compound  symmetry  system  theory  remark  result
WOCl4 adsorbed on the clean α-Al2O3(0001) surface  -  coverage 0.73 per nm², reacted: split into WOCl2 (on Al and O) and 2 × Cl (on Al), 2 W-Cl bonds opened  RPBE-D3//r2SCAN+rVV10  not checked against measurements; other products may be lower  reactive adsorption energy E_ads vs. gas-phase adsorbate (more negative = stronger binding) -3.37 eV
reconstructed bare β-Si3N4(0001) after substitution of F for N (5.3 N sites per nm², 3 F per site)  -  1.50 nm² supercell  r2SCAN+rVV10  a rebuilt layer, which a real surface needn't reach; from a provisional projection  mean ICOHP in the starting surface of the silicon–nitrogen back bonds that remain intact, surface Si subsequently bonded to 1 added F -7.99 eV; post-modification mean ICOHP of surviving back bonds to N at surface Si bonded to 1 added F -8.32 eV
non-crystalline In–Ga–Zn oxide with [In]:[Ga]:[Zn] = 1:3:2  -  Zn atom (bonded to 4 O; 3.96 Å from the defect) at an O vacancy (charge 0; the missing O was bonded to 1 In, 1 Ga and 2 Zn; nearest metals Ga at 1.4 Å, Zn at 1.4 Å, In at 2.5 Å, Zn at 2.7 Å and Zn at 3.4 Å)  DFT (r2SCAN)  such values missed their lab check; a learned potential made the glass  ⁶⁷Zn quadrupole coupling constant (C_Q) 21.3 MHz; η (EFG) 0.83
gas-phase reaction [ZnHCl]2 → 2 ZnHCl  -  -  a collision-limit estimate on PBE0-D3(BJ)  not checked against measurements  common logarithm of an upper bound on the high-pressure-limit rate constant in s⁻¹ at 200 °C 8.0; common logarithm of an upper bound on the high-pressure-limit rate constant in s⁻¹ at 300 °C 9.4; common logarithm of an upper bound on the high-pressure-limit rate constant in s⁻¹ at 400 °C 10.4
niobium(110)  -  -  r2SCAN+rVV10  -  work function φ 4.7 eV
MoSi2  I4/mmm  slip by [100] on (010), between atomic planes 1.60 Å apart  LDA on r2SCAN geometries  not checked against measurements  unstable stacking energy, atoms relaxed only perpendicular to the fault plane 2428 mJ/m²
bulk crystalline SnO2  P42/mnm  etch reaction SnO2(s) + 4 CH3COOH(g) → Sn(CH3COO)4(g) + 2 H2O(g)  rev-vdW-DF2//r2SCAN+rVV10  only r2SCAN+rVV10 has a lab check's verdict  energy of the overall reaction per atom removed 0.07 eV
IGZO (InGaZnO4)  P2/m, No. 10  Al-Mg pair (Al_Zn–Mg_Zn), Ga and Zn ordered in rows, charge +1, atom: O with 1 Al at 1.79 Å, 1 Ga at 1.92 Å and 1 Mg at 2.00 Å, 1.8 Å from the defect  HSE06 ΔSCF on r2SCAN geometries  such values missed their lab check  O 1s binding energy shift with respect to the corresponding site in the pristine bulk 0.61 eV; O 1s core-level shift with respect to the site-averaged pristine bulk value 0.67 eV
amorphous SiO2 with 4.1 OH/nm², functionalized by O-H* + MoCl5 → O-MoCl4* + HCl  -  reaction MoCl4* + H2 → MoHCl3* + HCl, surface cell area 1.45 nm²  optB88-vdW//r2SCAN+rVV10  not checked against measurements; from a constrained structure, not a true saddle; one patch of a glass that a learned potential made; the precursor's own reaction is doubtful; the slab has a lower form  E_TS relative to the separated reactants 0.95 eV
a free-standing (0001) film of 10 cation layers cut from wurtzite (P63mc) GaN  -  bare  r2SCAN+rVV10  not checked against measurements; the relaxation didn't fully converge  cation Bader charge averaged over cation layer 1 (layer 1 at the positive polar face) 1.24 e; cation Bader charge averaged over cation layer 2 (layer 1 at the positive polar face) 1.60 e; cation Bader charge averaged over cation layer 3 (layer 1 at the positive polar face) 1.62 e; cation Bader charge averaged over cation layer 4 (layer 1 at the positive polar face) 1.62 e; cation Bader charge averaged over cation layer 5 (layer 1 at the positive polar face) 1.62 e; cation Bader charge averaged over cation layer 6 (layer 1 at the positive polar face) 1.62 e
ruthenium dioxide (RuO2)  P4_2/mnm, No. 136  H bound to the Ru vacancy, H in 1-fold O coordination  DFT (r2SCAN)  not checked against measurements; run without spin, though r2SCAN would give the crystal moments  E_b of interstitial H to the vacancy (no ZPE, E_b > 0 for attraction) 1.33 eV
molybdenum (Mo)  Im-3m, No. 229  unsupported 2.37-nm-thick nanosheet with (100) faces, made, number of atomic layers: 15, T: 300 K, transport axis: [001]  PBEsol on rescaled r2SCAN geometries  not checked against measurements  conductance per unit width in the ballistic limit (Fermi energy shifted by -0.2 eV) 24.4 G₀/nm; conductance per unit width in the ballistic limit (Fermi energy shifted by -0.1 eV) 24.0 G₀/nm; conductance per unit width in the ballistic limit (Fermi energy shifted by +0.1 eV) 26.2 G₀/nm; conductance per unit width in the ballistic limit (Fermi energy shifted by +0.2 eV) 28.4 G₀/nm
ferroelectric orthorhombic hafnium oxide  -  interstitial Cr (Cr_i), chemical potentials referenced to the elemental phases  rev-vdW-DF2 with HSE06 band edges  a lower state may be missing; not checked against measurements  formation energy with the Fermi level at midgap 3.35 eV; most stable charge state with the Fermi level at midgap 3 e
an O vacancy near the interface of amorphous Al2O3 on bixbyite In2O3(001)  -  1.9 Å into the amorphous Al2O3 from interface 2, at a site bonded to 3 Al  hybrid DFT (HSE06)  one site in one model; one charge is only metastable; this method missed its lab check  ε(+1/0) relative to the valence band maximum of bixbyite In2O3 3.82 eV; transition level below conduction band of bixbyite In2O3 (+1/0) -1.22 eV; +1/0 CTL referenced to the VBM of amorphous Al2O3 3.44 eV; thermodynamic transition level (+1/0), energy below the conduction band minimum of amorphous Al2O3 2.00 eV
GeSi3  P-4m2  O on Ge's site, an ordered alloy, in the growth that favours it most, with chemical potentials relative to the elements of -4.53 eV for O and 0 eV for Ge  r2SCAN with HSE06 band edges  the defect may not keep this charge in a larger cell; not checked against measurements  E_f(q = +1, E_F = E_VBM) 4.69 eV; E_f(q = -2, E_F = E_VBM) 6.17 eV
polar Pca2₁ phase of Hf0.5Zr0.5O2 with 6.25 cat.% Gd and compensating vacancies on 1.56% of O sites  -  zero external stress, single Hf15Zr15Gd2O63 SQS cell, concerted ferroelectric switching by O migration across the cation layers via Pbcm  DFT (r2SCAN)  not checked against measurements  energy barrier for polarization reversal 153.7 meV per formula unit; energy of the switched state referenced to the as-built state, dopants staying on the same sites 4.2 meV per formula unit; spontaneous polarization P_s (half the switched charge along c) 67.4 μC/cm²